DFT results

We ran r²SCAN on Fe3Co4 [R3] and found that its net spin moment is 2.19 μB per atom.
We ran HSE06 on RbTlI2Br2 [Pnma] and found that its net spin moment is 0.00 μB per atom.
We ran r²SCAN on SrAuSnF7 [P1] and found that its net spin moment is 0.01 μB per atom.
When Dy2MoO5 [P2/m] is calculated with r²SCAN (remark: 4f moments left out), the net spin moment is 0.00 μB per atom.
When Ni2GeTe5 [P3m1] is calculated with r²SCAN+rVV10, the net spin moment is 0.00 μB per atom.
When MgNi4S5 [I4/mmm] is calculated with r²SCAN+rVV10, the net spin moment is 0.00 μB per atom.
When Hf2GeN4 [Pmma] is calculated with HSE06, the net spin moment is 0.00 μB per atom.
We ran r²SCAN+rVV10 on YPtTiTe5 [Cmc21] and found that its net spin moment is 0.00 μB per atom.
We ran r²SCAN on MnRu3 [Pm-3m] and found that its net spin moment is 0.18 μB per atom.
When Nb2Fe [Cmcm] is calculated with r²SCAN (remark: the magnetic order is undecided), the net spin moment is 0.00 μB per atom.
We ran r²SCAN+rVV10 on NiP2Se7 [C2/m] and found that its net spin moment is 0.00 μB per atom.
When BaGe2VO6 [C2/c] is calculated with r²SCAN+U, the net spin moment is 0.00 μB per atom.
Experimentally, CrTe (P63/mmc) has a saturation moment per atom of 1.2 μB (hexagonal pyrrhotite structure, 0 K). We ran r²SCAN+rVV10 on NiAs-type chromium monotelluride [P63/mmc] and found that its net spin moment is 2.00 μB per atom.
We ran r²SCAN+rVV10 on VCr2CoAs3 [P-3m1] and found that its net spin moment is 0.10 μB per atom.
We ran r²SCAN on NbV5C3 [C2/m] and found that its net spin moment is 0.00 μB per atom.
We ran r²SCAN on CrMoN2 [P-1] and found that its net spin moment is 0.00 μB per atom.
When MnFe3AlB4 [P42mc] is calculated with r²SCAN, the net spin moment is 0.80 μB per atom.
When Ti2Si2O7 [P-1] is calculated with r²SCAN+U, the net spin moment is 0.00 μB per atom.
We ran r²SCAN+rVV10 on CsBiTe2 [R-3m] and found that its net spin moment is 0.00 μB per atom.
We ran r²SCAN on LaSc3O6 [P63/mmc] and found that its net spin moment is 0.00 μB per atom.
When RuSiO6 [P-1] is calculated with r²SCAN+rVV10 (remark: the magnetic order is undecided), the net spin moment is 0.06 μB per atom.
We ran r²SCAN on infinite-layer LaNiO2 and found that its net spin moment is 0.00 μB per atom.
When Sc3MgSi [I4/mmm] is calculated with r²SCAN (remark: the magnetic order is undecided), the net spin moment is 0.16 μB per atom.
We ran r²SCAN+U on Cu2Cd3O5 [Immm] and found that its net spin moment is 0.00 μB per atom.
We ran r²SCAN on sodium alanate [I41/a] and found that its net spin moment is 0.00 μB per atom.
When Sc2ReOs5B2 [P4/mbm] is calculated with r²SCAN, the net spin moment is 0.00 μB per atom.
We ran r²SCAN on Sr8Ni4O15 [Pmmm] (remark: the magnetic order is undecided) and found that its net spin moment is 0.09 μB per atom.
When Sr3Ca6SiSb2N2 [P-3m1] is calculated with r²SCAN+rVV10, the net spin moment is 0.00 μB per atom.
When SrCu4O3 [C2/m] is calculated with r²SCAN, the net spin moment is 0.00 μB per atom.
We ran r²SCAN on Au6AlSi [Pmc21] and found that its net spin moment is 0.00 μB per atom.
When antifluorite copper(I) telluride is calculated with r²SCAN, the net spin moment is 0.00 μB per atom.
We ran r²SCAN on Fe2OsAl [Pmmm] and found that its net spin moment is 0.00 μB per atom.